Computed values

With r²SCAN, we obtain for CuMo2O6 (P-1) a shear modulus of 44 GPa and a Young's modulus of 115 GPa. With GGA-PBEsol, we obtain for Hf3C2As2 (R-3m) a volume of 14.9 Å³/atom. Calculations on Ba9Bi2Te6(010) surface (P21/c, No. 14) with r²SCAN+rVV10 (remark: may be polar) yield a surface energy of 0.59 J/m2. Calculations on Y2Zn2S5 (C2/c) with r²SCAN yield a formation energy of -1.69 eV/atom. Calculations on ZnAs2O4 (P4/mnc, No. 128) with r²SCAN+rVV10 yield a formation energy of -1.33 eV/atom. Calculations on V17S32 (C2/m) with GGA-PBEsol yield a bulk modulus of 52 GPa. With r²SCAN, we obtain for YV3O9 (C2/c) a formation energy of -2.82 eV/atom. With r²SCAN, we obtain for NdAg9Au17 (Imm2, No. 44) a formation energy of -0.10 eV/atom. Calculations on Li3Ga6N7 (R-3m, No. 166) with HSE yield a volume of 10.5 Å³/atom. With r²SCAN+rVV10, we obtain for AgCd4Al(BF4)4F10 (P-1, No. 2) a volume of 12.4 Å³/atom. Calculations on Nd2NI3 (C2/m) with G0W0 from r²SCAN (remark: 4f levels left out) yield a theoretical band gap by G0W0 of 2.45 eV. With G0W0 with spin-orbit coupling, we obtain for LiZnGaAs2 (P-4m2, No. 115) a theoretical band gap of 1.07 eV. With the study of a defect (r²SCAN, against HSE06's band edges), we obtain for N on O's site in KPdNb3O9 (Pnc2) a defect's formation energy in mid-gap, under the growth that favours it of 3.81 eV. With r²SCAN, we obtain for Cd4Be3Si3O12Te (P-43n, No. 218) a volume of 13.8 Å³/atom. With r²SCAN, we obtain for KNi10Si5 (P4/m, No. 83) a volume of 13.8 Å³/atom. Calculations on KMnO4 (Pnma, No. 62) (compare: mixture) with PBEsol against the same mixture relaxed again yield an energy in PBEsol above the mixture of its competing phases of -194 meV per atom.